Computed values

- single chromium adatom on the bare NiSi(010) surface indexed in the Pnma setting with b as the smallest lattice parameter: r²SCAN+rVV10 (remark: the thin slab distorts; the surface is metastable, as it has a lower form) shortest distance to an Si atom at the transition state of the lowest-barrier hop 2.41 angstrom, Δz from the clean surface's topmost atom, at the saddle point of the hop with the lowest activation energy 1.60 angstrom, Bader charge at the transition state of the lowest-barrier hop 0.57 e, adatom spin moment magnitude (Hirshfeld) at the lowest-barrier hopping saddle point 4.28 Bohr magnetons
- polar orthorhombic (Pca21) HfO2 with Gd on 6.25% of the cation sites and compensating vacancies on 1.56% of the O sites, (111) film at 0% biaxial strain, one quasi-random Hf30Gd2O63 cell, uniform polarization reversal with the polar and spacer layers swapping roles: r²SCAN+rVV10 (remark: this method missed its lab check; real films switch at far lower fields) intrinsic coercive field from the maximum slope of the switching path, forward 14.7 MV/cm, intrinsic Ec from the steepest slope of the path (backward) 10.2 MV/cm
- amorphous gallium zinc oxide with an atomic Ga:Zn ratio of 1:5, Zn atom (bonded to 4 O at 1.87 to 2.08 Å), defect-free, quenched sample 4: LAK on r²SCAN geometries (remark: such values missed their lab check; a learned potential made the glass) nuclear quadrupole coupling constant C_Q of ⁶⁷Zn -27.7 MHz
- silicon [Fd-3m], substitutional Mo on the Si site at the 90° Shockley partial dislocation, Burgers vector 1/6⟨112⟩, line along ⟨110⟩, glide plane (111), core structure: glide set, with the single-period reconstruction, one defect per 15.4 Å of line: dielectric-dependent r²SCAN hybrid on r²SCAN geometries (remark: the same calculation in r2SCAN missed its lab check) binding energy to the dislocation (positive = attractive) for a mid-gap Fermi level, charge state -1 at the core and 0 in the bulk 1.01 eV
- reaction W(CH3)* → W* + CH3* on Si-terminated tetragonal WSi2(112) precovered with 14.5 Si per nm², 1.24 nm² cell: harmonic transition-state theory on RPBE//rev-vdW-DF2 (remark: an adsorbed state may be short-lived; the surface itself rearranges; the search may have missed a lower arrangement of the layer) log10 of the reverse reaction rate per site in s⁻¹ at unit coverages and 300 °C -4.7
- interstitial H in non-crystalline Sn-Zn oxide of metal ratio Sn:Zn = 1:2, mean over samples, Fermi level at the conduction band minimum, against ½H2: DD-PBE0 (remark: a learned potential made the glass; the activation energy is too high, to judge by measurements on In-Ga-Zn oxides) E_f + Em (lowest formation energy, long-range migration barrier), q = +1 0.54 eV
- (101) face of alpha-cristobalite SiO2 carrying 4.9 hydroxyls per square nanometre as single silanols, C atom (in C8H21HfN2S; bonded to 3 H and C; one of 4 alike) of the adsorbed product of the step O-Hf(NEt2)3* + H2S → O-Hf(NEt2)2(SH)* + HNEt2 (earlier: Hf(NEt2)4 binds at O-H and loses NEt2 as HNEt2), coverage 0.61 per nm²: r²SCAN ΔSCF on r²SCAN+rVV10 geometries (remark: not checked against measurements; the product may have lower forms) core-level C 1s binding-energy shift (relative to C bonded to 3 H and C in gaseous Hf(NEt2)4) -0.15 eV, initial-state part of the C 1s shift (relative to C bonded to 3 H and C in gaseous Hf(NEt2)4) 0.22 eV, final-state (screening) part of the C 1s shift (relative to C bonded to 3 H and C in gaseous Hf(NEt2)4) -0.37 eV
- zinc-blende SiGe, Zn-for-Si substitution, an ordered alloy, charge -1, spin 1/2, about Cs symmetry, nucleus: Ge with 3 Si at 2.38 to 2.41 Å and 1 Zn at 2.39 Å, 3.93 Å from the atom with the most spin, mean of 2 alike: r²SCAN on HSE06 geometries (remark: probably depends on the cell's size) Voronoi spin population of the atom 0.026 electrons
- oxidative addition reaction MoI4 + H2 → MoH2I4 in the gas phase: PW6B95-D3(BJ)//ωB97X-D3(BJ) (remark: the same calculation in ωB97M-V missed its lab check on activation energies; the saddle lies below the product) enthalpic barrier at 298 K from infinitely separated reactants along the singlet reaction path 106.2 kJ/mol
- niobium phosphide [I41md], free-standing (112) slab, 1.09 nm thick,, 10 atomic layers, unlike faces with the top one Nb-terminated, with 3.4 N atoms/nm² adsorbed in an ordered layer on the top face, 300 K, current along [11-1]: RPBE on rescaled r²SCAN geometries (remark: not checked against measurements; functionals differ widely on its moments) Sharvin conductance per unit width with EF shifted by -0.2 eV 1.54 G₀/nm, Sharvin conductance per unit width with EF shifted by -0.1 eV 1.73 G₀/nm, Sharvin conductance per unit width with EF shifted by +0.1 eV 2.80 G₀/nm, Sharvin conductance per unit width with EF shifted by +0.2 eV 3.35 G₀/nm
- amorphous Ga-Zn oxide (Ga:Zn = 1:1), Ga atom (bonded to 5 O; to 4 O without the defect; 3.89 Å from the defect) at an O vacancy holding two H (charge +2; as one H on metal and a hydroxyl; the missing O was bonded to 2 Ga and 1 Zn; nearest metals Ga at 1.9 Å, Ga at 1.9 Å, Ga at 3.5 Å, Zn at 3.8 Å and Ga at 3.8 Å): HSE06 on r²SCAN geometries (remark: such values missed their lab check; a learned potential made the glass; includes a lasting rearrangement of the glass) ⁷¹Ga quadrupole coupling C_Q (eQV_zz/h) 26.3 MHz
- rhodium aluminide [Pm-3m], He_i diffusion, under 1 bar of He, as if the solution stayed dilute and no compound formed: PBEsol + harmonic transition-state theory on rescaled r²SCAN geometries and vibrations (remark: not checked against measurements) base-10 logarithm of the permeability in atoms per meter per second at 100 °C -61.4, base-10 logarithm of the permeability in atoms per meter per second at 400 °C -26.3, base-10 logarithm of the permeability in atoms per meter per second at 800 °C -10.1
- tetragonal germanium dioxide, pair made of a Ga-for-Ge substitution and a Si-for-Ge substitution, charge 0, spin 1/2, about Cs symmetry, nucleus: Si with 6 O at 1.74 to 1.84 Å, part of the defect, 1.84 Å from the atom with the most spin: HSE06 hybrid DFT (remark: the isotropic part lacks core polarization) ²⁹Si principal hyperfine coupling constant (smallest in magnitude) 18.5 MHz, median-magnitude eigenvalue of A(²⁹Si) 19.7 MHz, largest-magnitude principal component of A(²⁹Si) 20.1 MHz
- tin disulfide [P-3m1], 1T polytype, in shear on (0001) along [-1100], other stresses relaxed: r²SCAN+rVV10 (remark: the indices depend on the axes' setting, which may be turned 180° about c from the usual one) linear-elastic shear modulus 9.7 GPa
- yttrium aluminum nitride YAl3N4 [Cm], Au-for-Al substitution, an ordered alloy, on the 2a site with 4 N neighbours at a mean 1.96 Å: r2SCAN meta-GGA (remark: this charge state isn't settled) QTAIM charge of the Au atom with the defect in the 0 charge state 0.29 e
- zinc-blende GaAs [F-43m], Be on Ga's site next to a vacancy of As, charge -1, spin 1/2, about Cs symmetry, nucleus: Ga with 3 As at 2.51 to 2.64 Å and 1 Ga at 2.85 Å, 3.55 Å from the atom with the most spin, mean of 2 alike: HSE06 hybrid DFT (remark: this charge is never the stable one; the isotropic part lacks core polarization) A_iso(⁶⁹Ga) 225 MHz, axial hyperfine coupling constant b of ⁶⁹Ga (with A∥ = a + 2b) 8.69 MHz
- first transition state in the aqueous oxidation of the Si-H bond of Si(OH)3-H by H2O2 with HF, 3 further explicit waters, etchant at 1 mol/L, its parts already together, multistep oxidation; at this point: Si-O forms and H transfer: ωB97M-V/SMD//B3LYP-D4 Wiberg index of the scissile Si–H bond to the leaving group 0.82, IAO atomic charge at the Si centre 1.64 e, intrinsic atomic orbital (IAO) charge of the departing hydrogen -0.23 e, Wiberg bond order of the Si–O bond being formed 0.37
- pristine p(2×2)-reconstructed Ge(100) with buckled dimers, C atom (bonded to H and 2 C, and to Ge of the surface) of intact adsorbed MgCp2, coverage 0.78 per nm²: PBEsol ΔSCF on r²SCAN+rVV10 geometries (remark: its lab check passed, but had no case like this; partly dissociated, with a bond stretched by over 18%) C 1s BE (vs. E_vac of the adsorbate-free surface, one-point calibration to experiment) 289.30 eV
- adsorbed C atom on CHC-precovered Ir(211), CHC precoverage 3.7 × 10¹⁴ cm⁻², 1.09 nm² cell: rev-vdW-DF2 (remark: the search may have missed a lower arrangement of the layer) minimum bond length from adsorbed-species carbon to surface iridium 1.92 angstrom
- Pca2_1 ZrO2 (011) slab in vacuum (10 cation layers), polar axis c, bare: r²SCAN on r²SCAN+rVV10 geometries (remark: not checked against measurements; includes the effect of the field from its faces' net charge; it may have no barrier to the lower form; only metastable) surface excess energy per unit area relative to the parent crystal, averaged over both sides 1.854 J m-2, total energy relative to the bulk m-phase (P21/c) 487.7 meV per cation
- amorphous InGaZnO4 loaded with 6.0 nm⁻² HCl, starting from the bare surface, recoil ejection of H2O from the surface, kick along the outward normal to the group H2O as a whole, which has 1 O-Ga bond to the surface and whose O lies 1.87 Å below the highest atom, 1.16 nm² cell at 0 K, one trajectory after a recoil of 2.936 eV: r²SCAN molecular dynamics (remark: may be off, as the trajectory didn't conserve energy well; a learned potential made the glass) ΔPE at 140.8 fs 2.35 eV, ΔPE at 169.3 fs 2.40 eV, ΔPE at 197.8 fs 2.50 eV
- amorphous indium zinc oxide with an atomic In:Zn ratio of 1:3, O atom (neighbours Zn at 1.96 Å (which has 4 O), In at 2.08 Å (5 O), In at 2.15 Å (6 O), Zn at 2.26 Å (4 O)), defect-free, quenched sample 5, 1 eV broadening, energy scale calibrated to ZnO's measured peak: r²SCAN with a full core hole (remark: such values missed their lab check; a learned potential made the glass) photon energy at which the O K-edge absorption cross section first reaches 0.25 Mb 531.52 eV, center of gravity of the O K-edge absorption from 528 to 548 eV 538.08 eV, 1st peak energy in O K-XANES (of 3 peaks) 534.0 eV, E_peak (O K-edge XAS, 2nd of 3 peaks) 537.6 eV, energy of the 3rd of 3 peaks in the O K-edge XAS spectrum 541.2 eV
- (0001) surface of β-Si3N4 bearing 6.0 NH2 and 6.0 NH per square nanometer, band of the N-H stretch of weakly hydrogen-bonded NH bonded to Ru and Si (one mode per cell) at the reacting site after the step N-H* + Ru(EtCp)(dmpd) → N-Ru(EtCp)* + Hdmpd (dmpd = 2,4-dimethylpentadienyl), 1.5 nm² cell: DFT (PBEsol) (remark: such values missed their lab check in r2SCAN+rVV10; the product may have lower forms) harmonic frequency 3424 cm-1
- monoclinic gallium oxide, pair made of a Sn-for-Ga substitution and an O interstitial, charge 0, spin 1/2, on the Ga site with 6 O at a mean 2.00 Å, about C1 symmetry, nucleus: Ga with 6 O at 1.93 to 2.10 Å, 2.77 Å from the atom with the most spin: DD-PBE0 on HSE06 geometries (remark: this charge is never the stable one; the isotropic part lacks core polarization) A_iso(⁶⁹Ga) -16.5 MHz, axial hyperfine coupling constant b of ⁶⁹Ga (with A∥ = a + 2b) -0.37 MHz
- clean c-TaN(100) with a distorted structure, C atom (bonded to 3 H and C; one of 4 alike) of intact adsorbed SiH2(NEt2)2, coverage 0.65 per nm²: PBEsol ΔSCF on r²SCAN+rVV10 geometries (remark: not checked against measurements; the thin slab distorts; the surface is metastable, as it has a lower form; the slab is probably too thin, so it may be 0.4 eV off; the hole is probably overscreened in this small cell) core-level C 1s binding-energy shift (relative to C bonded to 3 H and C in gaseous SiH2(NEt2)2, after adding the adsorbate-free surface's work function) -0.48 eV
- magnesium cadmium telluride Mg3CdTe4 [P-43m], Nb-for-Mg substitution, an ordered alloy: r²SCAN+rVV10 QTAIM charge of the Nb atom with the defect in the +3 charge state 1.46 e, QTAIM charge of the Nb atom with the defect in the +2 charge state 1.38 e, QTAIM charge of the Nb atom with the defect in the +1 charge state 1.25 e, QTAIM charge of the Nb atom with the defect in the 0 charge state 1.04 e
- Ti segregated to the Σ17 (530)[001] symmetrical tilt grain boundary in body-centered cubic Mo, substituting for Mo, 1.15 solute atoms per nm²: r2SCAN meta-GGA (remark: the solute's site lies off the boundary plane) smallest distance between an titanium atom and any molybdenum atom 2.68 angstrom, Bader charge on the titanium solute 1.22 e, normal expansion relative to the clean grain boundary 0.00 angstrom
- amorphous In-Ga-Zn oxide (In:Ga:Zn = 4:1:1), O atom (bonded to 3 In; 3.76 Å from the defect) at an O vacancy holding one H (charge -1; as H on metal; the missing O was bonded to 2 In, 1 Ga and 1 Zn; nearest metals Zn at 2.0 Å, In at 2.2 Å, In at 2.3 Å, Ga at 2.5 Å and Ga at 3.3 Å): HSE06 on r²SCAN geometries (remark: such values missed their lab check; a learned potential made the glass; it may ionize in a larger cell; metals trap two of the electrons, and in HSE06 such forms are almost never as stable as charge +1) ¹⁷O NMR quadrupolar coupling parameter C_Q 5.46 MHz
- amorphous indium gallium oxide with an atomic In:Ga ratio of 1:2, O atom (of a hydroxyl; neighbours Ga at 1.85 Å (which has 4 O), In at 2.20 Å (6 O); H at 1.003 Å; 1.0 Å from the defect) at interstitial H (charge +1; as a hydroxyl; nearest metals Ga at 2.4 Å, Ga at 2.5 Å, In at 2.6 Å, Ga at 2.9 Å and In at 3.3 Å), 1 eV broadening, energy scale calibrated to ZnO's measured peak: r²SCAN with half a core hole (remark: not checked against measurements; a learned potential made the glass; includes a lasting rearrangement of the glass) oxygen K-edge photoabsorption cross section at peak 1 of 4 0.79 Mb, O K-edge XAS peak cross-section (peak 2 of 4) 0.94 Mb, σ_peak (O K-edge XAS, peak 3 of 4) 1.20 Mb, O K-edge XAS peak cross-section (peak 4 of 4) 1.20 Mb
- amorphous indium gallium zinc oxide with an atomic ratio of In:Ga:Zn = 3:1:2, In atom (bonded to 5 O; to 6 O without the defect; 2.09 Å from the defect) at an O vacancy with one H 2.8 Å away (charge -1; as H on metal; the missing O was bonded to 2 In, 1 Ga and 1 Zn; the metals nearest to the vacant site are In at 1.5 Å, In at 2.1 Å, Zn at 2.2 Å, Ga at 2.2 Å and Ga at 3.4 Å): LAK on r²SCAN geometries (remark: such values missed their lab check, which had only other elements; a learned potential made the glass; metals trap two of the electrons, and in HSE06 such forms are almost never as stable as charge +1) ¹¹⁵In nuclear quadrupole coupling constant (C_Q) 166 MHz
- attack of H2O2 on the oxidized molybdenum nitride surface model MoO2(OH)-NHMoO2OH in water that cleaves Mo–N and leaves O–O intact, 3 further explicit waters, etchant at 1 mol/L, a path on which the metal first binds the new group: ωB97M-V/SMD//B3LYP-D4 (remark: this method missed its lab check; the metal has fewer neighbors than in many solids, so may react far more easily than its film; the metal may hold too few waters; ωB97M-V's barriers on metals are below measured ones; forms with a further bridge, which can be much lower, were left out) overall free-energy barrier ΔG‡ (25 °C, largest climb from the reactants or any earlier minimum) 20.7 kJ/mol, log10 of the Eyring rate constant per bond (s⁻¹) at 25 °C and 1 M etchant 9.2
- Ga–O bond cleavage in GaCl2(H2O)-OGa(OH)2(H2O) (a cluster model of Ga2O3) by HF together with H3O⁺ in aqueous solution, 3 further explicit waters, etchant at 1 mol/L, its parts already together, a path on which the metal first binds the new group: ωB97M-V/SMD//B3LYP-D4 (remark: this method missed its lab check; rough, as its top isn't a saddle; the metal has fewer neighbors than in many solids, so may react far more easily than its film; the metal may hold too few waters; ωB97M-V's barriers on metals are below measured ones; forms with a further bridge, which can be much lower, were left out) ΔE‡_elec(gas) contribution to ΔG‡ (25 °C) 109.1 kJ/mol, implicit solvation contribution to the free energy barrier at 25 °C -93.8 kJ/mol, ΔZPE term of the free-energy barrier ΔG‡ at 25 °C 2.1 kJ/mol, finite-temperature enthalpy correction to the Gibbs free energy barrier (without ZPVE) at 25 °C -6.2 kJ/mol, -TΔS term in the Gibbs free energy barrier at 25 °C 12.3 kJ/mol